Formula, Space group, Method, Result, experimental value
Cu9Eu2In8, "R-3m, No. 166", r²SCAN, density 8.67 g/cm³; energy above competing phases 54 meV/atom; cohesive energy 3.26 eV/atom; states at Fermi level 0.47 per eV per atom, -
RuScTc3Zr, "P63mc, No. 186", r²SCAN, density 8.81 g/cm³; energy above competing phases 32 meV/atom; cohesive energy 6.20 eV/atom; states at Fermi level 0.69 per eV per atom, -
MgSi(BO3)2, R-3, r²SCAN, density 3.45 g/cm³; energy above competing phases 61 meV/atom; cohesive energy 6.36 eV/atom, -
K2O9Ti4, "P21/m, No. 11", r2SCAN+U, density 3.27 g/cm³; energy above competing phases 5 meV/atom, -
HfO4Ti, "P212121, No. 19", r²SCAN, density 6.77 g/cm³; energy above competing phases 48 meV/atom; cohesive energy 7.25 eV/atom, HfO4Ti (Pbcn): density = 7.21 g/cm³
Tl3VO4, P63, r²SCAN, density 7.03 g/cm³; energy above competing phases -42 meV/atom; cohesive energy 4.47 eV/atom, -
B2O6PRb, "I41/acd, No. 142", r²SCAN, density 3.33 g/cm³; energy above competing phases 19 meV/atom; cohesive energy 5.86 eV/atom, -
F4MgNa2, "Pbam, No. 55", r²SCAN, density 2.97 g/cm³; cohesive energy 4.39 eV/atom, -
Bi4Se2S, R-3m, optB86b-vdW, density 8.19 g/cm³; energy above competing phases 9 meV/atom; states at Fermi level 0.10 per eV per atom, density = 8.28 g/cm³ (laitakarite)
N2SY3, "P-3m1, No. 164", GGA-PBEsol, density 5.58 g/cm³; energy above competing phases -4 meV/atom; states at Fermi level 0.17 per eV per atom, -
AlSe8V4, "F-43m, No. 216", r²SCAN, density 5.19 g/cm³; cohesive energy 4.26 eV/atom, -
Cs3In2Sb3, "Cmcm, No. 63", r2SCAN+rVV10, density 4.65 g/cm³; energy above competing phases 63 meV/atom; cohesive energy 2.50 eV/atom, -
Al3C7Hf4Si, "P3m1, No. 156", r²SCAN, density 8.52 g/cm³; cohesive energy 6.92 eV/atom; states at Fermi level 0.077 per eV per atom, -
Bi2PbS4, "R-3m, No. 166", r²SCAN, density 6.61 g/cm³; energy above competing phases 21 meV/atom; cohesive energy 3.20 eV/atom, "Bi2PbS4 (galenabismuthite, Pnma): density = 7.04 g/cm³ (298 K)"
SbTe4Y, "Pccm, No. 49", optB86b-vdW, density 6.71 g/cm³; energy above competing phases 37 meV/atom; states at Fermi level 0.28 per eV per atom, -
LaPt2O4, P42/mmc, r²SCAN, density 9.73 g/cm³; energy above competing phases 50 meV/atom; cohesive energy 5.54 eV/atom; states at Fermi level 0.35 per eV per atom, -